PBE+D2 predicts that InGaAl2Se6 (indium gallium aluminum selenide) in P-3m1 has a density of electronic states g(E) within roughly 0.2 eV on either side of the Fermi level of 0.364 states/eV per atom.
LDA predicts that TiTaMo4 in P2/m (-1.5% biaxial strain in the (001) plane) has a density of electronic states g(E) within roughly 0.2 eV on either side of the Fermi level of 0.735 states/eV per atom, a ΔE vs. the undeformed cell of 7.560 meV/atom and a mean in-plane stress σ_∥ (positive = tensile) of -5.323 GPa.
LDA gives intermetallic HgBaBi in P-6m2 a density of electronic states g(E) within roughly 0.2 eV on either side of the Fermi level of 0.879 states/eV per atom and an average band velocity magnitude at E_F of 3.631 10⁵ m/s.
PBE predicts that intermetallic Ce3Ga in Pm-3m has a density of electronic states g(E) within roughly 0.2 eV on either side of the Fermi level of 2.958 states/eV per atom and an average band velocity magnitude at E_F of 1.196 10⁵ m/s.